Calculations on La3ZnAl3Si2 (10-10) (P-62m, no. 189) (12.5 Å film) with DFT (PBEsol) yield a work function of 2.52 eV.